{"compound": "oxidation of the Si–H bond in the SiGeSn cluster model Si(SiH3)(SnH3)(OH)–H by H2O2 in aqueous solution", "system": "oxidation in a single elementary step, 1 molar etchant, 3 more waters included explicitly", "method": "r2SCAN-D4/SMD//B3LYP-D4", "remark": "this method missed its lab check; the change with temperature is unreliable; another saddle is lower in this method; a lower path may exist", "log10 of the reaction rate per bond in 1/s from the Eyring equation at 80 °C with 1 M etchant": -2.9}
{"compound": "Si(GeH3)(OH)2-GeH3 + H2O2 reaction in water (Si–Ge bond oxidation, cluster model of SiGe)", "system": "1 additional explicit water molecule(s), etchant 1 mol/L, stepwise oxidation", "method": "ωB97M-V/C-PCM//B3LYP-D4", "remark": "this method missed its lab check; the change with temperature is unreliable; ωB97M-V's barriers for Ge and SiGe are far above those from measured etch rates", "log10 of the reaction rate per bond in 1/s from the Eyring equation at 80 °C with 1 M etchant": -4.5}
{"compound": "aqueous cleavage of the Si-B bond of SiH2(OH)-BH3⁻ (a cluster model of boron-doped silicon) by OH⁻ with N(CH3)4⁺", "system": "reactants plus 3 explicit H2O, preformed etchant complex conc. 1 M, direct non-adduct route", "method": "LC-ωPBE-D3(BJ)/SMD//B3LYP-D4", "remark": "this method missed its lab check; the change with temperature is unreliable", "log10 of the Eyring rate constant per bond (s⁻¹) at 80 °C and 1 M preassociated etchant": -9.4}
{"compound": "the aqueous cleavage of the Hf-O bond of Hf(OH)3-OY(OH)2(H2O) (a cluster model of doped or mixed HfO2) by OH⁻", "system": "3 further explicit waters, etchant at 1 mol/L, hydrolysis", "method": "ωB97M-V/C-PCM//B3LYP-D4", "remark": "this method missed its lab check; the change with temperature is unreliable; the metal has fewer neighbors than in many solids, so may react far more easily than its film; the metal may hold too few waters; ωB97M-V's barriers on metals are below measured ones; forms with a further bridge, which can be much lower, were left out", "log10 of the reaction rate per bond in 1/s from the Eyring equation at 80 °C with 1 M etchant": 3.3}
{"compound": "Si-O bond breaking by HF in the water-solvated Si(CH3)F2-OSiH3 cluster model of a low-permittivity organosilicate", "system": "3 additional explicit water molecules, 1 M etchant, associative mechanism", "method": "LC-ωPBE-D3(BJ)/SMD//B3LYP-D4", "remark": "this method missed its lab check; the change with temperature is unreliable", "log10 of the reaction rate per bond in 1/s from the Eyring equation at 80 °C with 1 M etchant": 3.3}
{"compound": "ethylenediamine-promoted aqueous Si-C bond breaking by H2O in the Si(OH)2F-CH3 cluster model of low-k carbon-doped oxide", "system": "3 additional explicit water molecules, 1 M etchant, associative mechanism", "method": "PBE0-D3(BJ)/SMD//B3LYP-D4", "remark": "this method missed its lab check; the change with temperature is unreliable", "log10 of the reaction rate per bond in 1/s from the Eyring equation at 80 °C with 1 M etchant": -7.7}
{"compound": "splitting of the Si–F bond in Si(SiH3)3–F (a cluster mimicking Si after halogen-based etching) by molecular water under aqueous conditions", "system": "1 M etchant, no further explicit water, direct path not via an adduct", "method": "LC-ωPBE-D3(BJ)/SMD//B3LYP-D4", "remark": "this method missed its lab check; the change with temperature is unreliable", "log10 of the Eyring rate constant per bond (s⁻¹) in pure water at 80 °C": -7.1, "log10 of the Eyring rate constant per bond (s⁻¹) in pure water at 160 °C": -4.2}
{"compound": "Ge–O bond cleavage in Ge(OH)3-OSiH3 (a cluster model of SiGe oxide) by aqueous OH⁻", "system": "2 additional explicit water molecules, 1 M etchant, associative mechanism", "method": "LC-ωPBE-D3(BJ)/SMD//B3LYP-D4", "remark": "this method missed its lab check; the change with temperature is unreliable", "log10 of the reaction rate per bond in 1/s from the Eyring equation at 80 °C with 1 M etchant": 6.9}
{"compound": "H3PO4-mediated hydrolytic cleavage of the silicon–hydrogen bond of Si(SiH3)F2-H (a molecular model of silicon) in water", "system": "3 additional explicit water molecules, 1 M etchant, associative mechanism", "method": "ωB97M-V/C-PCM//B3LYP-D4", "remark": "this method missed its lab check; the change with temperature is unreliable", "log10 of the reaction rate per bond in 1/s from the Eyring equation at 80 °C with 1 M etchant": 0.7, "log10 of the reaction rate per bond in 1/s from the Eyring equation at 160 °C with 1 M etchant": 1.3}
{"compound": "aqueous cleavage of the Si-O bond of Si(OH)2-O in the ring Si(OH)2O(SiH2O) (a cluster model of strained SiO2) by HO2⁻ (keeping its O-O bond)", "system": "3 additional explicit water molecules, 1 M etchant, associative mechanism", "method": "DLPNO-CCSD(T)/CBS//B3LYP-D4 plus ωB97M-V/SMD solvation", "remark": "this method missed its lab check; the change with temperature is unreliable; another of the molecules may react from a side branch more easily", "log10 of the reaction rate per bond in 1/s from the Eyring equation at 80 °C with 1 M etchant": 7.0}
{"compound": "aqueous reaction between the HF2⁻ anion and SiF3-C(SiH3)3 (a cluster analogue of SiC or SiCO) that breaks the Si–C linkage", "system": "3 additional explicit water molecules, 1 M etchant, associative mechanism", "method": "PBE0-D3(BJ)/SMD//B3LYP-D4", "remark": "this method missed its lab check; the change with temperature is unreliable; rough, as its top isn't a saddle", "log10 of the reaction rate per bond in 1/s from the Eyring equation at 80 °C with 1 M etchant": -1.4}
{"compound": "reaction of F⁻ with the SiGe oxide cluster model Ge(OH)3-OSiH3 that breaks the Ge–O bond in aqueous solution", "system": "1 further explicit water, etchant at 1 mol/L, associative path", "method": "ωB97M-V/C-PCM//B3LYP-D4", "remark": "this method missed its lab check; the change with temperature is unreliable; with so few waters the barrier may be far off", "log10 of the reaction rate per bond in 1/s from the Eyring equation at 80 °C with 1 M etchant": 4.7}
{"compound": "Si–N bond hydrolysis of the Si₃N₄ cluster model SiF3–N(SiH3)2 in water, assisted by CH₃COOH", "system": "3 additional explicit water molecules, 1 M etchant, associative mechanism", "method": "ωB97M-V/C-PCM//B3LYP-D4", "remark": "this method missed its lab check; the change with temperature is unreliable; ωB97M-V's Si-N barriers are far below those from measured etch rates", "log10 of the reaction rate per bond in 1/s from the Eyring equation at 80 °C with 1 M etchant": 4.7}
{"compound": "aqueous cleavage of the Si-B bond of SiF3-BH3⁻ (a cluster model of boron-doped silicon) by water", "system": "microsolvated by 3 additional waters, in pure water, associative channel", "method": "PBE0-D3(BJ)/SMD//B3LYP-D4", "remark": "this method missed its lab check; the change with temperature is unreliable", "log10 of the Eyring rate constant per bond (s⁻¹) in pure water at 80 °C": -8.5, "log10 of the Eyring rate constant per bond (s⁻¹) in pure water at 160 °C": -6.1}
{"compound": "the aqueous oxidation of the Si-Si bond of SiH(OSiH3)2-SiH3 (a cluster model of silicon's native oxide) by H2O2 with HF", "system": "3 further explicit waters, etchant at 1 mol/L, its parts already together, one-step oxidation", "method": "PBE0-D3(BJ)/SMD//B3LYP-D4", "remark": "this method missed its lab check; the change with temperature is unreliable", "log10 of the Eyring rate constant per bond (s⁻¹) at 80 °C and 1 M preassociated etchant": -3.0}
{"compound": "aqueous oxidation of a corner Si(OH)-Si linkage in an H-terminated 10-atom Si cluster that represents the (111) surface, by H2O2 in the presence of NH3", "system": "3 more explicit waters, c(etchant) = 1 mol/L, etchant preassembled, oxidation in multiple steps", "method": "PBE0-D3(BJ)/SMD//B3LYP-D4", "remark": "this method missed its lab check; the change with temperature is unreliable; rough, as its top isn't a saddle", "log10 of the Eyring rate constant per bond (s⁻¹) at 80 °C and 1 M preassociated etchant": 1.2}